The neutral Cu_i defect in PbGeSi14 [P-42m] (32 atoms per supercell) was studied in PBEsol, where its largest shift of a host atom equals 0.127 Å.
Within PBEsol, HfSiO4 [I41/amd] is found to have a lattice constant a of 6.561 Å and a lattice constant c of 5.961 Å. As measured, it has a = 6.572, c = 5.963 Å (zircon).
Ag substituting for Mg in T2-MgAl2C2 [P-3m1] (1 in 9) was studied in r2SCAN (remark: doubtful), where its net spin moment of the cell equals 0.995 μB and its largest spin moment on one atom equals 0.159 μB.
Within PBE, Cd5S3Se2 [R3m] is found to have a calculated band gap of 0.57 eV.
Within PBE, the (100) surface of ScCo2Si2 [I4/mmm] (film thickness 3.7 Å) is found to have a work function of 4.51 eV.
Within PBEsol+D3(BJ), the neutral V_Bi defect in KBiF6 [Ia-3] (vs. pure elements, 32 atoms/cell) is found to have a defect formation energy of 14.11 eV.
The neutral Ar_i defect in wurtzite HgS (36 atoms per supercell) was studied in PBEsol, where its largest shift of a host atom equals 0.280 Å.
Within r2SCAN+rVV10, a neutral Ba vacancy in C15 Laves phase BaPd2 [Fd-3m] (24-atom cell, Ba-rich) (remark: doubtful: it includes the strain energy of another functional's geometry) is found to have a defect formation energy of 2.12 eV.
K5NaMnCl8 [Immm] was studied in PBEsol, where its longitudinal speed of sound in a polycrystal equals 3.889 km/s, its transverse speed of sound in a polycrystal equals 2.176 km/s and its elastic Debye temperature equals 232.9 K.
An isolated sheet of Sb2Se2Te [R3m] (layer count 3) was studied in PBE+D3(BJ), where its cleavage energy equals 0.50 J/m².
PbSnSTe [R3m] was studied in PBE, where its calculated widest gap near the Fermi level equals 0.303 eV and its calculated gap between filled and empty levels equals 0.303 eV.
Hg2SSe [P3m1] was studied in PET-MAD-S 1.6 (machine-learned potential), where its lowest optical phonon at the zone centre (negative if imaginary) equals 24.36 cm⁻¹.
Within r2SCAN, the (100) surface of Cd2ZnSSe2 [I-4m2] (4.2 Å film) is found to have a surface energy of 0.34 J/m².
Within revPBE+D3(BJ), a sheet of SrH4O3 [Pmc21] (2 layers) is found to have an ionization potential of 6.19 eV.
Within r2SCAN, the neutral Si_Sn defect (6-fold site) in Sn3Ge2SiN8 [C2/m] (vs. pure elements, 28 atoms/cell) (remark: doubtful: it includes the strain energy of another functional's geometry) is found to have a defect formation energy of -2.45 eV.
Within r2SCAN, the (11-20) surface of Ag2GaSn [P-6m2] (film thickness 9.7 Å) is found to have a calculated band gap of 0.00 eV.